tetragonal NaNbO3 (P4/mbm): theory against experiment

Lattice constant c
- calculated, LDA: 3.93 Å
- calculated, GGA-PBE: 3.982 Å
- calculated, GGA-PBEsol: 3.953 Å
- calculated, r²SCAN: 3.959 Å
- experiment: 3.943 Å (phase II, tetragonal, 873 K)

Lattice constant a
- calculated, r²SCAN: 5.474 Å
- calculated, GGA-PBE: 5.536 Å
- calculated, LDA: 5.41 Å
- calculated, GGA-PBEsol: 5.477 Å
- experiment: 5.564 Å (phase II, tetragonal, 873 K)